Simulation summary

At the GGA-PBEsol level, the (10-10) surface of CrF3 (space group R-3c) (4.3 Å film) shows an EA of 6.00 eV.
According to GGA-PBE, a sheet of Zr3HfS12 has an EA of 4.88 eV.
According to GGA-PBEsol, the (101) surface plane of collapsed tetragonal Fe2CaAs2 (space group I4/mmm) (3.7-Å-thick slab) (remark: doubtful) has an EA of 4.51 eV.
According to PBE+D3(BJ), a sheet of In2SeS (space group P63mc) (2 layers) (remark: doubtful) has an EA of 4.84 eV.
At the GGA-PBEsol level, the (110) surface plane of α-CsCl (8.6-Å-thick slab) shows an EA of 1.04 eV.
At the LAK level, the (001) surface plane of monoclinic WNiO4 (9.9-Å-thick slab) shows an EA of 5.92 eV.
According to PBE0@PBE, the (001) surface plane of NbLaO4 (space group I41/a) (11.5-Å-thick slab) has an EA of 1.77 eV.
At the GGA-PBEsol level, the (001) surface plane of SnGe2O6 (space group C2/c) (10.6-Å-thick slab) shows an EA of 6.01 eV.
According to LDA, a sheet of CrBr2 (space group C2/m) (1 monolayer) (remark: not the ground state) has an EA of 4.76 eV.
At the HSEsol level, the (100) surface plane of Al2GaInN4 (space group I-4) (11.4-Å-thick slab) shows an EA of 4.28 eV.
According to GGA-PBE, the (100) surface plane of Sc2CaCO2 (space group I4/mmm) (3.9-Å-thick slab) has an EA of 1.86 eV.
At the HSE06@PBE level, the (11-20) surface plane of GaInP2 (space group P3m1) (4.0-Å-thick slab) shows an EA of 3.53 eV.
At the LAK level, a sheet of SnZrS4 shows an EA of 6.11 eV.
At the PBE0@PBE level, the (11-20) surface plane of HgBaO2 (space group R-3m) (8.4-Å-thick slab) shows an EA of 1.49 eV.
At the LDA level, the (100) surface of GeSi5 (space group I-4m2) (7.8 Å film, hydrogen-capped) shows an EA of 3.63 eV.
According to PBE+D3(BJ), a sheet of W2S3Se (space group P2/m) (1 monolayer) (remark: doubtful) has an EA of 3.48 eV.
According to GGA-PBEsol, a sheet of AsSbSTe2 (at an in-plane biaxial strain of +1.5%) (remark: doubtful) has an EA of 5.06 eV.
According to PBE+D3(BJ), a sheet of TiZr3Se8 (space group Pmm2) (2-layer) (remark: doubtful) has an EA of 5.26 eV.
At the GGA-PBEsol level, the (11-20) surface plane of alpha-AlLiO2 (5.7-Å-thick slab) shows an EA of 2.54 eV.
At the revPBE level, the (100) surface of Cd3SSe2 (space group I-4m2) (8.6 Å film) shows an EA of 4.14 eV.
According to GGA-PBEsol, the (10-10) surface plane of hexagonal CdTe (7.9-Å-thick slab) has an EA of 3.92 eV. In experiments on CdTe (zinc blende, F-43m), the electron affinity is 4.3 eV.
According to LDA, the (11-20) surface plane of Ga2NP (space group R3m) (5.3-Å-thick slab) has an EA of 4.82 eV.
According to vdW-DF-cx, a sheet of SnPbO2 (space group Pmma) (2-layer) has an EA of 2.74 eV.
According to HSE06@PBE, a sheet of Ga3InSe4 (space group Cm) (2-layer) (remark: doubtful) has an EA of 3.89 eV.
According to GGA-PBE, the (11-20) surface of Si2GeSn (space group P3m1) (8.2 Å film, hydrogen-capped) has an EA of 3.38 eV.
According to LDA, a sheet of ZrSSe (space group P3m1) (3 layers) (remark: doubtful) has an EA of 5.62 eV.
According to GGA-PBE, the (001) surface plane of TiGeO4 (space group P-421m) (11.8-Å-thick slab) has an EA of 4.02 eV.
According to RPBE, the (100) surface plane of In2BAs3 (space group Imm2) (3.9-Å-thick slab) has an EA of 3.65 eV.
According to HSE06@PBE, the (110) surface plane of Pb2SSe (space group P4mm) (12.3-Å-thick slab) has an EA of 3.17 eV.
At the LAK level, the (001) surface of α-cristobalite GeO2 (space group P41212) (9.1 Å film) shows an EA of 5.90 eV.
At the PBE+D3(BJ) level, a sheet of As2Se3 (space group R-3m) (1 monolayer) shows an EA of 4.54 eV.
At the HSE level, the (110) surface plane of K6Cl5Br (space group P2/m) (3.9-Å-thick slab) shows an EA of 1.60 eV.